(0001) face of ruthenium with 25% of its hcp hollows filled by oxygen in a 2×2 superstructure, Si atom (bonded to C and 3 Cl) of intact adsorbed SiMeCl3, coverage 0.99 per nm² by RPBE ΔSCF on r2SCAN+rVV10 geometries (remark: not checked against measurements; at best metastable, as a reacted form is lower) -> core-level Si 2p3/2 binding-energy shift (relative to Si bonded to C and 3 Cl in gaseous SiMeCl3, after adding the adsorbate-free surface's work function) -1.27 eV
additional O atom in a-Ta₃₆Si₁₄N₅₀, in one cell, at the most stable site, with nearby atoms Si 1.66, Ta 2.09, Ta 2.40 Å away by DFT-r2SCAN (remark: a most stable site has a host atom moved to another place, and a lower one may have been missed; a learned potential made the glass) -> vibrational frequency of O in the fixed host (lowest of three modes) 305 cm⁻¹, vibrational frequency of O in the fixed host (middle of three modes) 382 cm⁻¹, vibrational frequency of O in the fixed host (highest of three modes) 695 cm⁻¹
S grain-boundary diffusion in fcc Rh along the Σ5 (210)[001] symmetric tilt boundary by RPBE (remark: the same calculation in r2SCAN missed its lab check) -> segregation energy from its most stable site in bulk Rh (negative if bound) -1.65 eV
Ruddlesden-Popper form of Ca₅Sn₄O₁₃, stress-free, space group Cmc21, the ideal Ruddlesden-Popper cell's axes a ≤ b, single domain at 0 K and fixed strain by DFT (LDA) (remark: not checked against measurements) -> static permittivity along a 14.1, static permittivity along b 14.1, static permittivity along c 17.5